Computed values

ordered Hf0.5Ti0.5Pd2Al [P-6m2], substitutional silicon on the aluminum site (Si_Al), substitution level 1/8
functional: PBEsol
substitutional energy: -0.02 eV

yttrium scandium indium nitride YSc4In3N8 [Pm], substitutional carbon on the nitrogen site (C_N) (site 5 of 8), substitution level 1/16
functional: optB88-vdW
remark: doubtful: it includes the strain energy of another functional's geometry
substitutional energy: 3.82 eV

lanthanum palladium phosphide LaPd4P2 [P42/mnm], neutral palladium self-interstitial (Pd_i), supercell size: 28 atoms
functional: optB88-vdW
D(E) averaged from about 0.4 eV below to about 0.4 eV above EF: 0.508 states/eV per atom

LaCaAsSe [R3m], (11-20) surface plane, 12.8 Å thick
functional: HISS
theoretical band gap: 1.45 eV

platinum sulfide Pt2S3 [R-3m], neutral vacant sulfur site (Va_S) (site 2 of 3), supercell size: 30 atoms
functional: rev-vdW-DF2
D(E) averaged from about 0.4 eV below to about 0.4 eV above EF: 0.317 states/eV per atom

Sc2SbS [R-3m], substitutional tellurium on the sulfur site (Te_S), substitution level 1/7
functional: HSE06
D(E) averaged from about 0.4 eV below to about 0.4 eV above EF: 0.351 states/eV per atom

lithium osmium hydride Li4OsH6 [R-3c], neutral antisite osmium on the lithium sublattice (Os_Li) (6-fold site), supercell size: 44 atoms
functional: PBEsol
total magnetization of the cell: 1 μ_B
maximum spin magnetic moment on a single atom: 0.515 μ_B

In6PSb5 [C2]
functional: r2SCAN
remark: doubtful: the gap is so narrow that the bands may be crossed or inverted
theoretical min. direct gap: 0.070 eV

PtSSe, sheet
functional: PBEsol
theoretical largest spacing between adjacent energy levels near the Fermi level: 1.480 eV
theoretical HOMO-LUMO energy gap ΔEHL: 1.480 eV

Cu4In intermetallic [C2/c], substitutional magnesium on the indium site (Mg_In), substitution level 1/6
functional: HSE06
D(E) averaged from about 0.4 eV below to about 0.4 eV above EF: 0.229 states/eV per atom

CaScTaIr2 intermetallic [I-4m2], (100) surface plane, 6.5 Å thick
functional: HSE12s
work function Φ: 3.73 eV

Ti2SiAsTe2, neutral vacant silicon site (Va_Si) in a sheet, 24-atom supercell, elemental reference states
functional: BEEF-vdW
remark: doubtful: it includes the strain energy of another functional's geometry
ΔEf: 0.48 eV

Ti3Hf2CN4 [I4mm]
functional: PET-OMat-S (machine-learned potential)
remark: without LO-TO splitting
highest Γ-point phonon frequency: 654 1/cm

titanium ruthenium phosphide TiRu3P2 [Pmc21], (010) surface plane, 20.4 Å thick
functional: r2SCAN
⟨dNN⟩: 2.333 Å
film thickness measured between the outermost atomic centers: 18.81 Å
shortest interatomic distance: 2.214 Å

yttrium gallium antimonide YGa2Sb [P4/mmm], substitutional aluminum on the antimony site (Al_Sb), substitution level 1/8
functional: r²SCAN-L
substitutional energy: 0.11 eV

tantalum molybdenum oxide Ta2MoO6 [P42/mnm], (001) surface plane, 4.3 Å thick
functional: PBEsol
E_surf: 2.23 J m-2